- orthorhombic Au5GeLa6 [Immm]: DFT (r2SCAN) density of states at the Fermi level with spin-orbit coupling 0.73 per eV per atom
- monoclinic As2Ba3P2Zn2 [C2/m]: r2SCAN+rVV10 real part of the relative permittivity at 633 nm 15, imaginary relative permittivity (2nk) at 633 nm 3.5
- Bi3VO7 [P-1]: DFT (r2SCAN) number of electrons in occupied 2p states per O atom 4.9, normalized first moment of the occupied O 2p projected density of states about the VBM -2.56 eV
- tetragonal Ga2MgNi5 [I4/mmm]: DFT (r2SCAN) resistivity–mean free path product along the worst axis 15.4 ×10⁻¹⁶ Ω m²
- rhombohedral I6KTl2U [R3]: r2SCAN+U formation energy from the elements -1.16 eV per atom
- MgNiAl5 [P4/mmm]: DFT (r2SCAN) Ni 3d PDOS at EF (states/eV/Ni atom) 0.28, Al 3p PDOS at EF (states/eV/Al atom) 0.24
- orthorhombic K2NiS4V [Fddd]: r2SCAN+rVV10 average atomic basin volume of potassium from Bader analysis 21.3 Å3, average atomic basin volume of nickel from Bader analysis 12.8 Å3, average atomic basin volume of vanadium from Bader analysis 9.7 Å3, average atomic basin volume of sulfur from Bader analysis 31.1 Å3
- tetragonal InMn2Ti3 [P4/mmm]: DFT (r2SCAN) plasma energy 2.70 eV, r.m.s. Fermi speed 3.28 ×10⁵ m/s, interconnect figure of merit ρλ 23.6 ×10⁻¹⁶ Ω m², lowest free-carrier plasma energy 1.27 eV, highest plasma frequency ωp in any direction 3.18 eV, product of bulk resistivity and mean free path (ρ0λ) along the optimal axis 16.8 ×10⁻¹⁶ Ω m²
- Tl3Bi2CrS6 [C2/m]: r2SCAN+rVV10 Cr spin moment magnitude (with SOC) 2.77 Bohr magnetons
- monoclinic CuMgMn3O8 [C2/m]: r2SCAN+U formation energy from the elements -1.84 eV per atom
- hexagonal RuSn2Ti6 [P-62m]: DFT (r2SCAN) g(EF) 0.99 per eV per atom
- tetragonal ordered Ni3Ge0.5Si0.5 [P4/mmm]: DFT (r2SCAN) 450 nm reflectance 60 %, 550 nm reflectance 68 %, 633 nm reflectance 70 %, 650 nm reflectance 70 %